DFT results

When KZn2(HPO4)(PO4) (P-1) is calculated with r2SCAN, the C45 is 2.8 GPa, the C46 is 2.9 GPa and the C56 is -0.9 GPa. When ScHf2N3 (P-3m1) is calculated with r2SCAN, the modulus of elasticity in shear is 183 GPa, the modulus of elasticity in tension is 444 GPa, the Poisson ratio is 0.21, the crystal density is 10.7 g/cm³, the bulk modulus is 256 GPa and the universal anisotropy is 0.08. We ran r2SCAN on Hf2Pd9Cu (P4/mmm) and found that its R at λ = 450 nm is 63 %, its R at λ = 550 nm is 59 %, its R at λ = 633 nm is 53 % and its R at λ = 650 nm is 52 %. We ran r2SCAN+rVV10 on Y2SnAs (Cmcm) and found that its product of resistivity and electron mean free path along the least favourable axis is 56.7 ×10⁻¹⁶ Ω m². When YAu2In3 (Pmc2_1) is calculated with r2SCAN, the electronic density of states at the Fermi level N(E_F) is 0.36 per eV per atom. When MgPd3P2 (C2/m) is calculated with r2SCAN, the mean Bader effective charge Q_B of Mg is 1.66 e, the mean Bader effective charge Q_B of Pd is -0.28 e and the mean Bader effective charge Q_B of P is -0.42 e. When C10H6Br2Cl2CuI2N2 (C2/c) is calculated with r2SCAN+rVV10, the net spin moment is 0.04 μ_B/atom. When LiAc3Ti2O9 (P-3m1) is calculated with r2SCAN, the magnitude of the Ti quadrupole coupling constant is 2.66 MHz and the highest Ti NQR frequency is 0.570 MHz. We ran r2SCAN + spin-orbit coupling on NaGeO(PO4) (C2/c) and found that its magnitude of the valence-band spin splitting is 0.00 meV, its valence-band spin-splitting coefficient α is 0.00 eV Å, its magnitude of the conduction-band spin splitting is 0.00 meV and its spin-splitting coefficient α_CB is 0.00 eV Å. We ran r2SCAN+U on double perovskite Ca2MnWO6 and found that its splitting between the top valence band and the next same-spin band is 0.00 eV. When SrScSi (P4/nmm) is calculated with r2SCAN, the relative change in magnetic moment per unit volumetric strain, (dM/M)/(dV/V) is 0.18 and the bulk modulus is 45.2 GPa. When La2AuZn4Ge3 (P-4m2) is calculated with r2SCAN, the E_f is -0.58 eV/atom. When Co9Ge4B2 (I-42m) is calculated with r2SCAN, the relative change in magnetic moment per unit volumetric strain, (dM/M)/(dV/V) is 1.65 and the bulk modulus is 203 GPa. When Li2Sr2Nb4O13 (I4/mmm) is calculated with HSE06, the calculated energy band gap is 2.91 eV. When Eu3SbN (Pm-3m) is calculated with HSE06, the calculated energy band gap is 0.00 eV. We ran r2SCAN on Y3AlTiS7 (P6_3) and found that its avg. Bader vol. (Y) is 14.7 Å3, its avg. Bader vol. (Al) is 4.9 Å3, its avg. Bader vol. (Ti) is 10.3 Å3 and its avg. Bader vol. (S) is 27.1 Å3. When LaVSn (P4/nmm) is calculated with r2SCAN, the modulus of elasticity in shear is 31.2 GPa, the modulus of elasticity in tension is 79.8 GPa, the Poisson ratio is 0.28, the crystal density is 6.24 g/cm³, the bulk modulus is 60.2 GPa and the universal anisotropy is 0.55. We ran r2SCAN on Ca2Au3Ga4Al (P-4m2) and found that its Au 5d orbital occupancy per atom is 9.6, its mean energy of the filled gold 5d states measured from the Fermi level is -5.27 eV, its Ga 4s orbital occupancy per atom is 1.3, its mean energy of the filled gallium 4s states measured from the Fermi level is -6.52 eV, its Ga 4p orbital occupancy per atom is 2.6 and its mean energy of the filled gallium 4p states measured from the Fermi level is -3.15 eV. When C6H4N8O3 (C2/c) is calculated with r2SCAN+rVV10, the VB1–VB2 splitting is 0.03 eV. When Zn2Sn2Sb3P (C2) is calculated with r2SCAN+rVV10, the E_f is -0.11 eV/atom. When Ti5Ge3N (P63/mcm) is calculated with r2SCAN, the CIELAB lightness L* is 75, the CIELAB a* is 0.00, the b* value is 1 and the C* value in CIELAB color space is 1. When BaCo2SbF8 (P-1) is calculated with HSE06, the calculated energy band gap is 0.00 eV. We ran r2SCAN on ScCu2 (I4/mmm) and found that its mean interband ε″ (800–2500 nm) is 15. When YMg2Ag2Sn2 (R-3m) is calculated with r2SCAN, the calculated energy band gap is 0.00 eV.